Simulation summary

| Formula | Case | Method | Remark | Intrinsic activation energy (relative to the adsorbed reactant) [eV] | ΔE<sub>TS</sub> (relative to the separated reactants) [eV] | Overall energy barrier (largest energy rise from any state to any later state) [eV] |
|---|---|---|---|---|---|---|
| amorphous SiO<sub>2</sub> (1.4 free OH per nm²) | ligand transfer O* + Hhfac → O-H* + hfac*, which hands hfac to a top Si atom (originally bonded to 4 O), 1.45 nm² surface cell | rev-vdW-DF2//r2SCAN+rVV10 | not checked against measurements; a higher saddle may lie on the way; one patch of a glass that a learned potential made; the barrier may be largely the molecule's release from another site; the site is in a strained three-membered ring; the surface is metastable, as it has a lower form | 0.99 | 0.13 | 0.99 |